Calculated properties

With HSE06, we obtain for FePd5 intermetallic (P4/mmm, no. 123) a net magnetization of 0.84 μB/atom. With LDA, we obtain for LiMnBi intermetallic (P4/nmm, no. 129) (remark: not the ground state) a net magnetization of 1.34 μB/atom.